Calculated properties

[DFT-r2SCAN] Ru at the Σ9 symmetric tilt GB in fcc Ir with boundary plane (221) and tilt axis [1-10], replacing Ir, 1.13 solute atoms per nm²: shortest ruthenium-iridium distance = 2.67 Å, Bader charge q_B of the Ru impurity = 0.42 e, increase in normal expansion over the pure, solute-free grain boundary = 0.00 Å